When a (100) slab of trititanium aluminide (Ti₃Al) (space group I4/mmm, No. 139) (3.9 Å thick film) is calculated with HSE12s, the work function Φ is 3.6 eV. We ran r²SCAN on a Ta substitutional in hcp elemental ruthenium (site fraction 1/36) and found that its substitution energy is -0.7 eV. We ran HSE06 on a (010)-oriented C₂Mo₃N₂Zr surface (space group C2/m, No. 12) (7.4 Å thick film) and found that its density of electronic states g(E) within roughly 0.2 eV on either side of the Fermi level is 0.272 states/eV per atom. When CuC₄NH₃I (space group P1̄, No. 2) is calculated with mBEEF (remark: doubtful), the hole conductivity effective mass (directional harmonic mean) is 2.457 mₑ. When a (112̄0)-oriented C₂SeTeZr₄ surface (space group P6̄m2, No. 187) (8.7 Å thick film) is calculated with LDA, the work function Φ is 4.1 eV. We ran SCAN+rVV10 on CrRbSe₂ (space group R3m, No. 160) and found that its maximum atom-resolved spin moment is 3.137 μ_B. When a (001)-oriented AsPRh surface (space group P2₁/c, No. 14) (5.5 Å thick film) is calculated with PET-OMAD-S (machine-learned potential), the E_surf is 1.2 J/m2. When a (110)-oriented AlCu₂Ta surface (space group P4mm, No. 99) (8.0 Å thick film) is calculated with WC (remark: doubtful: it includes the strain energy of another functional's geometry), the E_surf is 2.3 J/m2. We ran PBEsol on neutral antisite Ni on the Al sublattice in AlCoFeNi (space group F4̄3m, No. 216) (periodic cell with 32 atoms) and found that its density of electronic states g(E) within roughly 0.4 eV on either side of the Fermi level is 0.922 states/eV per atom, its spin polarisation of the electronic states near the Fermi level is -56.99 % and its maximum atom-resolved spin moment is 2.767 μ_B. When Fe₅Sn (space group P3̄m1, No. 164) is calculated with PET-OMat-S (machine-learned potential), the bulk modulus is 122 GPa. When Rb4GaI5 (space group I4) is calculated with PBEsol, the C13 is 3.34 GPa, the C33 is 25.03 GPa, the C44 is 2.66 GPa, the Hill-averaged Poisson ratio is 0.299, the longitudinal wave speed cL in a polycrystal is 2.219 km s⁻¹ and the transverse sound velocity vt of the polycrystalline aggregate is 1.188 km s⁻¹. We ran r2SCAN+D3(BJ) on an O atom occupying a F lattice site (site 4 of 6) in BaBi₂F₁₂ (space group P1̄, No. 2) (site fraction 1/24) and found that its unit cell dimension a is 4.990 Å, its cell parameter along the b axis is 4.991 Å, its cell length c is 9.059 Å, its d_avg (doped site to nearest atom) is 2.063 Å and its change in cell volume per atom is -0.210 %. When a (100)-oriented Hg₅Se₃Te₂ surface (space group Imm2, No. 44) (8.9 Å thick film) is calculated with HSEsol (remark: doubtful: the cells may differ in a second way, such as a distortion that only some of them made, so their differences needn't come from the stated change), the theoretical band gap is 1.3 eV. We ran LDA on IrPd₃ (space group I4/mmm, No. 139) and found that its density of electronic states g(E) within roughly 0.2 eV on either side of the Fermi level is 1.706 states/eV per atom and its average Fermi velocity is 2.714 10⁵ m/s. We ran HSE06 on a Pt atom occupying an Y lattice site in yttrium hexaboride (YB₆) (space group Pm3̄m, No. 221) (site fraction 1/4) and found that its density of electronic states g(E) within roughly 0.4 eV on either side of the Fermi level is 0.071 states/eV per atom. We ran HISS on a two-dimensional (2D) nanosheet of orthorhombic silicon diarsenide (1 monolayer) and found that its electron affinity (EA) is 3.6 eV.